We ran PET-OMat-S (machine-learned potential) on CdO2Zn (#156) (+0.75% isotropic strain within the (0001) plane) (remark: without LO-TO splitting) and found that its highest zone-center phonon frequency is 503 cm⁻¹.
We ran DFT (PBEsol) on BaMnSb2 (#139) (pressure: 2 GPa) and found that its change in volume is -4.145 %.